Simulation summary

r²SCAN + Landauer transport gives interstitial C at the asymmetric 48.9° grain boundary (1 -4 0)/(-10 -2 7) (Σ51) in bcc Mo (site ranked 64 of 123 from the most stable by a learned potential, 0.81 solute atoms per nm²) (remark: this method missed its lab check on pure metals' clean boundaries) a specific resistance added to the clean boundary's of 0.045 fΩ m², a specific resistance of 1.06 fΩ m², a mean electron reflection probability (incident from the (1 -4 0) grain) of 57.4 %, a mean electron reflection probability (incident from the (-10 -2 7) grain) of 55.3 % and a Landauer conductance per area of 0.5295 ×10¹⁵ S/m².
LAK + Landauer transport predicts that O_i at the asymmetric 70° GB (10 -6 -4 1)/(8 -6 -2 -9), hcp Ru (site ranked 2 of 137 by stability with a machine-learned interatomic potential (1 = most stable), 0.99 solute atoms/nm²) (remark: the same calculation in r2SCAN missed its lab check on pure metals' clean boundaries) has a specific resistance added to the clean boundary's of 0.066 fΩ m², a specific resistance of 0.831 fΩ m², a mean electron reflection probability (incident from the (10 -6 -4 1) grain) of 54.0 %, a mean electron reflection probability (incident from the (8 -6 -2 -9) grain) of 59.5 % and a Landauer conductance per area of 0.6829 ×10¹⁵ S/m².
PBEsol + Landauer transport gives the fcc Rh Σ11 (113)[1-10] symmetric tilt GB with P at the boundary (interstitial impurity, 1.19 impurity atoms per nm²) (remark: the same calculation in r2SCAN missed its lab check on pure metals' clean boundaries; may not be converged) a specific resistance added to the clean boundary's of 0.033 fΩ m², a specific resistance of 0.235 fΩ m², a mean electron reflection probability of 35.5 % and a Landauer conductance per area of 1.514 ×10¹⁵ S/m².
r²SCAN + Landauer transport gives sulfur incorporated on the nickel sublattice at the Σ5 (310) symmetric tilt grain boundary about [001] in CsCl-type NiAl (3.86 solutes per nm² of boundary) (remark: this method missed its lab check on pure metals' clean boundaries; may not be converged) a specific resistance added to the clean boundary's of 0.749 fΩ m², a specific resistance of 1.32 fΩ m², a mean electron reflection probability of 56.9 % and a Landauer conductance per area of 0.4304 ×10¹⁵ S/m².
r²SCAN + Landauer transport predicts that Σ3 (112)[1-10] symmetric tilt grain boundary of CsCl-structured RuAl with substitutional P on Al sites (2.29 solutes per nm² of boundary) (remark: this method missed its lab check on pure metals' clean boundaries; the solute hardly binds there; the solute's site lies off the boundary plane; may not be converged) has a specific resistance added to the clean boundary's of 0.060 fΩ m², a specific resistance of 0.716 fΩ m², a mean electron reflection probability of 49.5 % and a Landauer conductance per area of 0.6912 ×10¹⁵ S/m².
PBEsol + Landauer transport gives Zn substituting for Si at the Σ11 (113)[1-10] symmetric tilt grain boundary in fluorite CoSi2 (2.13 solute atoms per nm²) (remark: the same calculation in r2SCAN missed its lab check on pure metals' clean boundaries; may not be converged) a specific resistance added to the clean boundary's of -0.58 fΩ m², a specific resistance of 1.30 fΩ m², a mean electron reflection probability of 51.2 % and a Landauer conductance per area of 0.3951 ×10¹⁵ S/m².
r²SCAN + Landauer transport predicts that Zn-decorated Σ5 (310)[001] symmetric tilt GB in face-centred cubic Cu (substitutional (Cu replaced), solute loading 1.24 atoms per nm²) (remark: this method missed its lab check on pure metals' clean boundaries; may not be converged) has a specific resistance added to the clean boundary's of -0.017 fΩ m², a specific resistance of 0.136 fΩ m², a mean electron reflection probability of 13.5 % and a Landauer conductance per area of 0.9907 ×10¹⁵ S/m².
r²SCAN + Landauer transport predicts that Mo-decorated Σ5 (310)[001] symmetric tilt GB in face-centred cubic Ir (substitutional (Ir replaced), solute loading 4.28 atoms per nm²) (remark: this method missed its lab check on pure metals' clean boundaries; may not be converged) has a specific resistance added to the clean boundary's of 0.172 fΩ m², a specific resistance of 0.961 fΩ m², a mean electron reflection probability of 66.3 % and a Landauer conductance per area of 0.6896 ×10¹⁵ S/m².
PBEsol + Landauer transport gives the Ag-substituted (112)[1-10] STGB (Mo site) of C11b MoSi2 (4.89 solutes per nm² of boundary) (remark: the same calculation in r2SCAN missed its lab check on pure metals' clean boundaries; the solute changed the boundary's structure; may not be converged; sensitive to the cell, as the crystal has few channels) a specific resistance added to the clean boundary's of 31.9 fΩ m², a specific resistance of 45.6 fΩ m², a mean electron reflection probability of 86.8 % and a Landauer conductance per area of 0.01904 ×10¹⁵ S/m².
LAK + Landauer transport gives the bcc W Σ3 (111)[1-10] symmetric tilt GB with Co at the boundary (interstitial impurity, 5.75 impurity atoms per nm²) (remark: the same calculation in r2SCAN missed its lab check on pure metals' clean boundaries; may not be converged) a specific resistance added to the clean boundary's of -0.23 fΩ m², a specific resistance of 1.44 fΩ m², a mean electron reflection probability of 51.5 % and a Landauer conductance per area of 0.3576 ×10¹⁵ S/m².
PBEsol + Landauer transport predicts that Mo on the Cu site at the (101)[010] symmetric tilt grain boundary of θ-CuAl2 (4.34 solutes per nm² of boundary) (remark: the same calculation in r2SCAN missed its lab check on pure metals' clean boundaries; a lower structure of the clean boundary exists; the solute changed the boundary's structure; may not be converged) has a specific resistance added to the clean boundary's of 1.91 fΩ m², a specific resistance of 2.55 fΩ m², a mean electron reflection probability of 72.0 % and a Landauer conductance per area of 0.2829 ×10¹⁵ S/m².
PBEsol + Landauer transport predicts that Cl substituting for Al at the Σ11 (113)[1-10] symmetric tilt grain boundary in L12 Al3Sc (1.81 solutes per nm² of boundary) (remark: the same calculation in r2SCAN missed its lab check on pure metals' clean boundaries; may not be converged) has a specific resistance added to the clean boundary's of -0.15 fΩ m², a specific resistance of 1.56 fΩ m², a mean electron reflection probability of 47.4 % and a Landauer conductance per area of 0.3029 ×10¹⁵ S/m².
LAK + Landauer transport predicts that the asymmetric (2 -3 5)/(-1 0 -1) boundary between MnP-type NiSi grains misoriented by 104° with carbon in interstitial boundary sites (site ranked 2 of 147 by stability with a machine-learned interatomic potential (1 = most stable), 0.79 solute atoms/nm²) (remark: the same calculation in r2SCAN missed its lab check on pure metals' clean boundaries; may depend on the cell's size; may not be converged) has a specific resistance added to the clean boundary's of 0.56 fΩ m², a specific resistance of 2.57 fΩ m², a mean electron reflection probability (incident from the (2 -3 5) grain) of 59.0 %, a mean electron reflection probability (incident from the (-1 0 -1) grain) of 61.8 % and a Landauer conductance per area of 0.2355 ×10¹⁵ S/m².